Calculated properties

| Compound | Case | Functional | Remark | Result |
|---|---|---|---|---|
| Langmuir–Hinshelwood step cyclo[C(CHCH3)CHCHCHCHCH](a) + O(a) → cyclo[C(CHCH2)CHCHCHCHCH](a) + OH(a) over Ru(0001) | - | harmonic transition-state theory on optB88-vdW//rev-vdW-DF2 | the same calculation in rev-vdW-DF2 missed its lab check on barriers | log10 k_fwd (s⁻¹ per site, unit coverages) at 200 °C -3.7; log10 k_fwd (s⁻¹ per site, unit coverages) at 300 °C -0.9; log10 k_fwd (s⁻¹ per site, unit coverages) at 400 °C 1.1; log10 of the backward rate constant in site⁻¹ s⁻¹ at 300 °C and unit coverages 2.9 |
| the reaction Mo(PF2)2(PF3)2* → Mo(PF2)(PF3)2* + PF2* on Mo(110) | - | harmonic transition-state theory on rev-vdW-DF2 | this method missed its lab check on barriers; an earlier saddle may be higher | log10 kf(200 °C) in s⁻¹ 6.4; log10 kf(300 °C) in s⁻¹ 7.5; log10 kf(400 °C) in s⁻¹ 8.3; log10 of the backward rate constant in site⁻¹ s⁻¹ at 300 °C and unit coverages 8.3 |
| CH3C(N)NC(CH2)CH2O* → CH3C(N)NC(CH2)CHO* + H* on Cu(111) | - | harmonic transition-state theory on optB88-vdW//rev-vdW-DF2 | the same calculation in rev-vdW-DF2 missed its lab check on barriers | log10 kf(200 °C) in s⁻¹ 4.9; log10 kf(300 °C) in s⁻¹ 6.4; log10 kf(400 °C) in s⁻¹ 7.5; log10 of the backward rate constant in site⁻¹ s⁻¹ at 300 °C and unit coverages 9.4 |
| dissociation of cyclo[CH2CH2CH2CHCHCH]* into chd* and H* on the Ir(111) surface | chd: 1,3-cyclohexadiene | harmonic transition-state theory on r2SCAN+rVV10//rev-vdW-DF2 | the same calculation in rev-vdW-DF2 missed its lab check on barriers | log10 kf(200 °C) in s⁻¹ 7.6; log10 kf(300 °C) in s⁻¹ 8.6; log10 kf(400 °C) in s⁻¹ 9.2; log10 of the backward rate constant in site⁻¹ s⁻¹ at 300 °C and unit coverages 5.4 |
| surface reaction Al(C2H5)(ads) + H(ads) → Al(ads) + C2H6(ads) on Al-terminated Al3Ta(110) | - | harmonic transition-state theory on r2SCAN+rVV10//rev-vdW-DF2 | the same calculation in rev-vdW-DF2 missed its lab check on barriers; a lower minimum lies just before the saddle | log10 k_fwd (s⁻¹ per site, unit coverages) at 200 °C -1.5; log10 k_fwd (s⁻¹ per site, unit coverages) at 300 °C 1.0; log10 k_fwd (s⁻¹ per site, unit coverages) at 400 °C 2.8 |
| IrI3* → IrI2* + I* on Al/Ir-terminated IrAl(110) | - | harmonic transition-state theory on r2SCAN+rVV10//rev-vdW-DF2 | the same calculation in rev-vdW-DF2 missed its lab check on barriers | log10 kf(200 °C) in s⁻¹ 11.5; log10 kf(300 °C) in s⁻¹ 11.6; log10 kf(400 °C) in s⁻¹ 11.7; log10 of the backward rate constant in site⁻¹ s⁻¹ at 300 °C and unit coverages 7.5 |
| Al(CH3)BrCl_ad → Al(CH3)Br_ad + Cl_ad on Al-terminated γ-TiAl (110) | - | harmonic transition-state theory on optB88-vdW//rev-vdW-DF2 | the same calculation in rev-vdW-DF2 missed its lab check on barriers | log10 kf(200 °C) in s⁻¹ 10.5; log10 kf(300 °C) in s⁻¹ 10.9; log10 kf(400 °C) in s⁻¹ 11.2; log10 of the backward rate constant in site⁻¹ s⁻¹ at 300 °C and unit coverages 12.2; log10 γ at 300 °C, γ = reaction probability per gas-surface collision 0.0 |
| MoO2Br* dissociation to MoO2* and Br* on the Mo/N termination of β-Mo2N(001) | - | harmonic transition-state theory on rev-vdW-DF2 | this method missed its lab check on barriers; the barrier may be too low, as DFT didn't follow the whole path | log10 kf(200 °C) in s⁻¹ 6.5; log10 kf(300 °C) in s⁻¹ 7.6; log10 kf(400 °C) in s⁻¹ 8.4; log10 of the backward rate constant in site⁻¹ s⁻¹ at 300 °C and unit coverages 2.0 |
| Langmuir–Hinshelwood step cyclo[CCH(O)CH2CH2CCHCH2CH](a) + O(a) → cyclo[CCH(O)CH2CH2CCHCHCH](a) + OH(a) over Rh(111) | - | harmonic transition-state theory on rev-vdW-DF2 | this method missed its lab check on barriers | log10 k_fwd (s⁻¹ per site, unit coverages) at 200 °C 0.6; log10 k_fwd (s⁻¹ per site, unit coverages) at 300 °C 2.8; log10 k_fwd (s⁻¹ per site, unit coverages) at 400 °C 4.4; log10 of the backward rate constant in site⁻¹ s⁻¹ at 300 °C and unit coverages -1.2 |
| surface step COOH(ads) → CO(ads) + OH(ads) on CsCl-structured RuSi(110) with mixed Ru/Si termination | - | harmonic transition-state theory on RPBE//rev-vdW-DF2 | - | log10 kf(200 °C) in s⁻¹ 10.5; log10 kf(300 °C) in s⁻¹ 11.1; log10 kf(400 °C) in s⁻¹ 11.5; log10 of the backward rate constant in site⁻¹ s⁻¹ at 300 °C and unit coverages -0.6 |
| reaction Cu(P(CH3)3)(acac)* + H* → Cu(P(CH3)3)* + Hacac* on Al-terminated θ-CuAl2(001) | Hacac: acetylacetone (enol), acac: acetylacetonate | harmonic transition-state theory on RPBE//rev-vdW-DF2 | a bond is so stretched that an adsorbate may be little more than its pieces; the barrier may be far too high, as the path may not begin at the reactant's lowest pose; probably too high; only an estimate, as no saddle converged | log10 k_fwd (s⁻¹ per site, unit coverages) at 200 °C 0.2; log10 k_fwd (s⁻¹ per site, unit coverages) at 300 °C 2.8; log10 k_fwd (s⁻¹ per site, unit coverages) at 400 °C 4.7 |
| dissociation of adsorbed COOH to adsorbed CO and OH on N-terminated ε-TaN(10-11) | - | harmonic transition-state theory on rev-vdW-DF2 | this method missed its lab check on barriers | log10 kf(200 °C) in s⁻¹ 7.0; log10 kf(300 °C) in s⁻¹ 8.1; log10 kf(400 °C) in s⁻¹ 8.9; log10 of the backward rate constant in site⁻¹ s⁻¹ at 300 °C and unit coverages -0.8 |
| the reaction Ru(CH3CH(CH2)CH3)Cl(CO)3* → Ru(CH3C(CH2)CH3)Cl(CO)3* + H* on Al-terminated RuAl(100) | - | harmonic transition-state theory on r2SCAN+rVV10//rev-vdW-DF2 | the same calculation in rev-vdW-DF2 missed its lab check on barriers; the barrier may be too low, as DFT didn't follow the whole path; a much lower path may exist; no saddle was found on the path | log10 kf(200 °C) in s⁻¹ -0.6; log10 kf(300 °C) in s⁻¹ 1.8; log10 kf(400 °C) in s⁻¹ 3.4; log10 of the backward rate constant in site⁻¹ s⁻¹ at 300 °C and unit coverages 6.5 |
| surface reaction Ti(NH2)F3(ads) → Ti(HF)(NH)F2(ads) on TiN(100) with N/Ti termination | - | harmonic transition-state theory on RPBE//rev-vdW-DF2 | - | log10 kf(200 °C) in s⁻¹ -11.4; log10 kf(300 °C) in s⁻¹ -6.8; log10 kf(400 °C) in s⁻¹ -3.6; log10 kr (s⁻¹) for the reverse reaction at 300 °C 12.4 |
| elementary step *MoO2Cl → *MoO2 + *Cl on tetragonal-phase MoSi2(110) with mixed Mo/Si termination | - | harmonic transition-state theory on rev-vdW-DF2 | this method missed its lab check on barriers; the barrier may be too low, as DFT didn't follow the whole path; the saddle is mainly another motion than the bond's breaking | log10 kf(200 °C) in s⁻¹ 4.3; log10 kf(300 °C) in s⁻¹ 5.7; log10 kf(400 °C) in s⁻¹ 6.8; log10 of the backward rate constant in site⁻¹ s⁻¹ at 300 °C and unit coverages 5.5 |
| CH3CH2C(O)CHCHCHCH* → CH3CHC(O)CHCHCHCH* + H* on Ni(111) | - | harmonic transition-state theory on rev-vdW-DF2 | this method missed its lab check on barriers | log10 kf(200 °C) in s⁻¹ 9.7; log10 kf(300 °C) in s⁻¹ 10.3; log10 kf(400 °C) in s⁻¹ 10.6 |
| CH2CH* + O* → C2H2* + OH* step on the (110) surface of W | - | harmonic transition-state theory on rev-vdW-DF2 | this method missed its lab check on barriers; a lower path, on which other bonds change too, may exist | log10 k_fwd (s⁻¹ per site, unit coverages) at 200 °C -0.6; log10 k_fwd (s⁻¹ per site, unit coverages) at 300 °C 1.8; log10 k_fwd (s⁻¹ per site, unit coverages) at 400 °C 3.5; log10 of the backward rate constant in site⁻¹ s⁻¹ at 300 °C and unit coverages 1.9 |
| the reaction SiH2Cl2* → SiHCl2* + H* on Ni/Si-terminated NiSi(111) | - | harmonic transition-state theory on RPBE//rev-vdW-DF2 | the reactant is unbound in this method, so this means little | log10 kf(200 °C) in s⁻¹ 8.8; log10 kf(300 °C) in s⁻¹ 9.2; log10 kf(400 °C) in s⁻¹ 9.6 |
| SiIN(CH3)2_ad → N(CH3)2_ad + SiI_ad on ZrSi2(021) (Si-term., c < a < b) | - | harmonic transition-state theory on optB88-vdW//rev-vdW-DF2 | the same calculation in rev-vdW-DF2 missed its lab check on barriers | log10 kf(200 °C) in s⁻¹ 7.4; log10 kf(300 °C) in s⁻¹ 8.1; log10 kf(400 °C) in s⁻¹ 8.7; log10 of the backward rate constant in site⁻¹ s⁻¹ at 300 °C and unit coverages 3.7 |
| HCOOH* → HCOO* + H* on Co(0001) | - | harmonic transition-state theory on rev-vdW-DF2 | this method missed its lab check on barriers | log10 kf(200 °C) in s⁻¹ 11.1; log10 kf(300 °C) in s⁻¹ 11.5; log10 kf(400 °C) in s⁻¹ 11.8; log10 of the backward rate constant in site⁻¹ s⁻¹ at 300 °C and unit coverages 4.0; log10 γ at 300 °C, γ = reaction probability per gas-surface collision -0.1 |
| dissociation of an adsorbed C6 chain into CCCC* and C2* on the Al/Ni-terminated NiAl(110) surface | chain-C6: a chain of bare carbon atoms | harmonic transition-state theory on r2SCAN+rVV10//rev-vdW-DF2 | the same calculation in rev-vdW-DF2 missed its lab check on barriers | log10 kf(200 °C) in s⁻¹ 0.8; log10 kf(300 °C) in s⁻¹ 2.6; log10 kf(400 °C) in s⁻¹ 3.9; log10 of the backward rate constant in site⁻¹ s⁻¹ at 300 °C and unit coverages 3.2 |
| reaction SiH2SiH2* → 2 SiH2* on Co/Si-terminated CoSi(100) precovered with 12.8 Si per nm² | cell cross-section 1.17 nm^2 | harmonic transition-state theory on optB88-vdW//rev-vdW-DF2 | the same calculation in rev-vdW-DF2 missed its lab check on clean surfaces' barriers; the surface itself rearranges | log10 kf(200 °C) in s⁻¹ 0.0; log10 kf(300 °C) in s⁻¹ 2.3; log10 kf(400 °C) in s⁻¹ 3.9 |